Simulation summary

clean Al(111) single-crystal surface, ordered monolayer of the thiol C11H24S (R-SH → RS* + ½ H2, R = undecyl), Γ = 4.84 molecules nm⁻², 1/cell | r2SCAN+rVV10 on rev-vdW-DF2 geometries (remark: not checked against measurements; a thicker slab binds a little more weakly) | per-molecule reaction energy ΔEr (from the uncoated surface and gaseous reactant, ΔEr < 0 favorable) -1.91 eV
reactant complex for gas-phase abstraction from RhH(PF3)4 by CH3 to give Rh(PF3)4 and CH4, spin doublet | r2SCAN-D4//ωB97X-D3(BJ) (remark: not checked against measurements) | enthalpy minus the summed enthalpies of the isolated reactants, all at 298 K -8.1 kJ mol⁻¹
bulk MnCl2 (R-3m), etch reaction MnCl2(s) + NH3(g) → MnCl(NH2)(g) + HCl(g) | rev-vdW-DF2//r2SCAN+rVV10 (remark: only r2SCAN+rVV10 has a lab check's verdict) | energy of the overall reaction per atom removed 3.10 eV
substitutional In at the Ti site 5.1 Å below the Si/Ti-terminated TiSi(210) surface, axes b < c < a | rev-vdW-DF2 (remark: this method missed its lab check on pure metals) | E_subst for In replacing Ti, with μ(In) = E(InH3, gas) − (3/2)E(H2, gas) and μ(Ti) = E(solid Ti) per atom 1.95 eV
3C-SiC, antisite C on the Si sublattice complexed with an O-on-C substitution, 3C, charge state +1, point group C3v | PBEsol at r2SCAN's lattice | average C–C bond length over 3 bonds to the defect C 1.549 angstrom | mean O–Si distance (defect O to 3 Si neighbours) 1.844 angstrom
bare tetragonal SrTiO3(001), TiO2-ended, ordered monolayer of the phosphonic acid C8H19O3P (R-PO(OH)2 → RPO3H* + H*, R = octyl, H* on a surface anion), Γ = 3.3 molecules nm⁻², 1/cell | r2SCAN+rVV10 on rev-vdW-DF2 geometries (remark: not checked against measurements) | per-molecule reaction energy ΔEr (from the uncoated surface and gaseous reactant, ΔEr < 0 favorable) -4.02 eV
2H-WSe2 (space group P63/mmc) with Sb replacing 1% of the Se atoms (3.2×10²⁰ cm⁻³), layered bulk, neutral dopants in a periodic supercell, undoped r2SCAN+rVV10 lattice parameters, without SOC | LAK on r2SCAN+rVV10 geometries (remark: the same calculation in HSE06 missed its lab check) | c-axis optical mass m*_opt (undoped host, rigid bands, same hole concentration) 0.886 m₀ | conductivity effective mass perpendicular to c for the undoped host with rigid bands at the same hole concentration 0.801 m₀
first intermediate in the aqueous cleavage of the Si-N bond of Si(NHSiH3)F2-NHSiH3 (a cluster model of silicon nitride) by two HF, 3 further explicit waters, etchant at 1 mol/L, its parts already together, associative path; at this point: adduct | B3LYP-D4/C-PCM | silicon–nitrogen separation along the bond to the leaving group 1.766 angstrom